Calculated properties

| Compound | Case | Theory | Remark | net Ir gain per ALD cycle at a substrate temperature of 100 °C [atoms/nm²] |
|---|---|---|---|---|
| Ir thermal ALD (Ir(EtCp)(COD)/purge/O2/purge/H2/purge) on Ir(100) | doses: 10 Pa for 2 s then 100 Pa for 10 s then 100 Pa for 10 s, with 5 s purges, cod: 1,5-cyclooctadiene | a mean-field microkinetic model on optB88-vdW//rev-vdW-DF2 (worse than guessing on published processes) | this model missed its lab check; the model has no sink for the precursor's carbon, so any that stays limits growth; no growth of Ir, with solid C favoured; that may be false, as this functional puts deposition too far uphill | 0.00 |